Computed values

Ta2NbRh3 [Pmma] was studied in r2SCAN, where its mean atoms-in-molecules (AIM) charge on Ta equals 1.09 e, its mean atoms-in-molecules (AIM) charge on Nb equals 1.08 e and its mean atoms-in-molecules (AIM) charge on Rh equals -1.08 e.
Within r2SCAN, Y₂MgZn [P4/mmm, #123] is found to have a mean atoms-in-molecules (AIM) charge on Y of 1.25 e, a mean atoms-in-molecules (AIM) charge on Mg of -0.74 e and a mean atoms-in-molecules (AIM) charge on Zn of -1.76 e.
Within r2SCAN, AgInZrS₄ [Imma, #74] is found to have a mean atoms-in-molecules (AIM) charge on Ag of 0.50 e, a mean atoms-in-molecules (AIM) charge on In of 1.46 e, a mean atoms-in-molecules (AIM) charge on Zr of 2.23 e and a mean atoms-in-molecules (AIM) charge on S of -1.05 e.
Within r2SCAN+rVV10, La₃SnN [Pm-3m, #221] is found to have a mean atoms-in-molecules (AIM) charge on La of 1.28 e, a mean atoms-in-molecules (AIM) charge on Sn of -1.98 e and a mean atoms-in-molecules (AIM) charge on N of -1.86 e.
Ti₂PdZn₃ [Fmmm, #69] was studied in r2SCAN, where its mean atoms-in-molecules (AIM) charge on Ti equals 1.20 e, its mean atoms-in-molecules (AIM) charge on Pd equals -1.18 e and its mean atoms-in-molecules (AIM) charge on Zn equals -0.40 e.
Within r2SCAN, Co₃Ga [I4/mmm, #139] is found to have a mean atoms-in-molecules (AIM) charge on Co of -0.06 e and a mean atoms-in-molecules (AIM) charge on Ga of 0.19 e.
Ta₂Nb₅Au [I4/mmm, #139] was studied in r2SCAN, where its mean atoms-in-molecules (AIM) charge on Ta equals -0.03 e, its mean atoms-in-molecules (AIM) charge on Nb equals 0.33 e and its mean atoms-in-molecules (AIM) charge on Au equals -1.58 e.
Within r2SCAN, YRhCuGe₂ [I-4m2, #119] is found to have a mean atoms-in-molecules (AIM) charge on Y of 1.75 e, a mean atoms-in-molecules (AIM) charge on Rh of -0.81 e, a mean atoms-in-molecules (AIM) charge on Cu of -0.08 e and a mean atoms-in-molecules (AIM) charge on Ge of -0.43 e.
TlInSnBr₄ [Cmcm, #63] was studied in r2SCAN+rVV10, where its mean atoms-in-molecules (AIM) charge on Tl equals 0.74 e, its mean atoms-in-molecules (AIM) charge on In equals 0.76 e, its mean atoms-in-molecules (AIM) charge on Sn equals 1.18 e and its mean atoms-in-molecules (AIM) charge on Br equals -0.67 e.
Within r2SCAN, La₃IrGa₃Si₂ [P-62m, #189] is found to have a mean atoms-in-molecules (AIM) charge on La of 1.39 e, a mean atoms-in-molecules (AIM) charge on Ir of -1.52 e, a mean atoms-in-molecules (AIM) charge on Ga of 0.01 e and a mean atoms-in-molecules (AIM) charge on Si of -1.34 e.
Within r2SCAN, Li3Y2AlS6 [C2/m] is found to have a mean atoms-in-molecules (AIM) charge on Li of 0.91 e, a mean atoms-in-molecules (AIM) charge on Y of 2.02 e, a mean atoms-in-molecules (AIM) charge on Al of 2.35 e and a mean atoms-in-molecules (AIM) charge on S of -1.52 e.
YIn₄Cl₇ [C2/m, #12] was studied in r2SCAN+rVV10, where its mean atoms-in-molecules (AIM) charge on Y equals 2.17 e, its mean atoms-in-molecules (AIM) charge on In equals 0.78 e and its mean atoms-in-molecules (AIM) charge on Cl equals -0.76 e.
ZnC [P-3m1] was studied in r2SCAN+rVV10, where its mean atoms-in-molecules (AIM) charge on Zn equals 0.01 e and its mean atoms-in-molecules (AIM) charge on C equals -0.01 e.
La₂NTeF [I-4m2, #119] was studied in r2SCAN, where its mean atoms-in-molecules (AIM) charge on La equals 1.93 e, its mean atoms-in-molecules (AIM) charge on N equals -1.70 e, its mean atoms-in-molecules (AIM) charge on Te equals -1.33 e and its mean atoms-in-molecules (AIM) charge on F equals -0.82 e.
Within r2SCAN+rVV10, CaAgSn2Te4 [P2/m] is found to have a mean atoms-in-molecules (AIM) charge on Ag of 0.24 e, a mean atoms-in-molecules (AIM) charge on Ca of 1.43 e, a mean atoms-in-molecules (AIM) charge on Sn of 0.76 e and a mean atoms-in-molecules (AIM) charge on Te of -0.80 e.
Na₂VSiO₄(CO₃) [P2₁/m, #11] was studied in r2SCAN+U, where its mean atoms-in-molecules (AIM) charge on Na equals 0.90 e, its mean atoms-in-molecules (AIM) charge on V equals 2.26 e, its mean atoms-in-molecules (AIM) charge on Si equals 3.32 e, its mean atoms-in-molecules (AIM) charge on C equals 2.38 e and its mean atoms-in-molecules (AIM) charge on O equals -1.39 e.
Within r2SCAN+rVV10, AuAsTe [P-1] is found to have a mean atoms-in-molecules (AIM) charge on Au of -0.20 e, a mean atoms-in-molecules (AIM) charge on As of 0.10 e and a mean atoms-in-molecules (AIM) charge on Te of 0.10 e.
CaAg₂PuS₄ [I-4m2, #119] was studied in r2SCAN, where its mean atoms-in-molecules (AIM) charge on Ag equals 0.50 e, its mean atoms-in-molecules (AIM) charge on Ca equals 1.50 e, its mean atoms-in-molecules (AIM) charge on Pu equals 1.94 e and its mean atoms-in-molecules (AIM) charge on S equals -1.11 e.
Within r2SCAN+rVV10, C₂H₇NO₃S [P2₁/c, #14] is found to have a mean atoms-in-molecules (AIM) charge on C of 0.07 e, a mean atoms-in-molecules (AIM) charge on H of 0.27 e, a mean atoms-in-molecules (AIM) charge on O of -1.42 e, a mean atoms-in-molecules (AIM) charge on N of -1.14 e and a mean atoms-in-molecules (AIM) charge on S of 3.37 e.
Within r2SCAN, spinel AgInCr₄S₈ is found to have a mean atoms-in-molecules (AIM) charge on Ag of 0.46 e, a mean atoms-in-molecules (AIM) charge on In of 1.37 e, a mean atoms-in-molecules (AIM) charge on Cr of 1.42 e and a mean atoms-in-molecules (AIM) charge on S of -0.94 e.
SrPdGeN [P4/nmm] was studied in r2SCAN, where its mean atoms-in-molecules (AIM) charge on Sr equals 1.49 e, its mean atoms-in-molecules (AIM) charge on Pd equals -0.43 e, its mean atoms-in-molecules (AIM) charge on Ge equals 0.65 e and its mean atoms-in-molecules (AIM) charge on N equals -1.71 e.
La5Co2Cu [I4/mcm] was studied in r2SCAN, where its mean atoms-in-molecules (AIM) charge on La equals 0.86 e, its mean atoms-in-molecules (AIM) charge on Co equals -1.43 e and its mean atoms-in-molecules (AIM) charge on Cu equals -1.43 e.
La₃In [P6₃/mmc, #194] was studied in r2SCAN, where its mean atoms-in-molecules (AIM) charge on La equals 0.57 e and its mean atoms-in-molecules (AIM) charge on In equals -1.72 e.
Within r2SCAN, YCuGa₅ [P4/mmm, #123] is found to have a mean atoms-in-molecules (AIM) charge on Y of 1.51 e, a mean atoms-in-molecules (AIM) charge on Cu of -0.37 e and a mean atoms-in-molecules (AIM) charge on Ga of -0.23 e.
Within r2SCAN, BaIrO₅ [P-1, #2] is found to have a mean atoms-in-molecules (AIM) charge on Ba of 1.70 e, a mean atoms-in-molecules (AIM) charge on Ir of 2.55 e and a mean atoms-in-molecules (AIM) charge on O of -0.85 e.
Within r2SCAN, SrMgPt4 [F-43m] is found to have a mean atoms-in-molecules (AIM) charge on Sr of 1.36 e, a mean atoms-in-molecules (AIM) charge on Mg of 1.60 e and a mean atoms-in-molecules (AIM) charge on Pt of -0.74 e.
Cs2Sc2TiS6 [C2/m] was studied in r2SCAN+rVV10, where its mean atoms-in-molecules (AIM) charge on Cs equals 0.81 e, its mean atoms-in-molecules (AIM) charge on Sc equals 1.87 e, its mean atoms-in-molecules (AIM) charge on Ti equals 1.93 e and its mean atoms-in-molecules (AIM) charge on S equals -1.22 e.
Within r2SCAN, Au₂PdSn [I-4m2, #119] is found to have a mean atoms-in-molecules (AIM) charge on Au of -0.35 e, a mean atoms-in-molecules (AIM) charge on Pd of -0.15 e and a mean atoms-in-molecules (AIM) charge on Sn of 0.86 e.
Within r2SCAN+rVV10, Ca₂Sb [P4/nmm, #129] is found to have a mean atoms-in-molecules (AIM) charge on Ca of 1.26 e and a mean atoms-in-molecules (AIM) charge on Sb of -2.25 e.
Within r2SCAN+rVV10, Eu₂OI₂ [Ibam, #72] is found to have a mean atoms-in-molecules (AIM) charge on Eu of 1.50 e, a mean atoms-in-molecules (AIM) charge on O of -1.42 e and a mean atoms-in-molecules (AIM) charge on I of -0.79 e.
CaLaNi₆Pt₂B₂ [P6/mmm, #191] was studied in r2SCAN, where its mean atoms-in-molecules (AIM) charge on Ca equals 1.39 e, its mean atoms-in-molecules (AIM) charge on La equals 1.45 e, its mean atoms-in-molecules (AIM) charge on Ni equals -0.09 e, its mean atoms-in-molecules (AIM) charge on Pt equals -0.82 e and its mean atoms-in-molecules (AIM) charge on B equals -0.33 e.
Pd5CuAl6 [Cmmm] was studied in r2SCAN, where its mean atoms-in-molecules (AIM) charge on Pd equals -1.92 e, its mean atoms-in-molecules (AIM) charge on Cu equals -1.00 e and its mean atoms-in-molecules (AIM) charge on Al equals 1.77 e.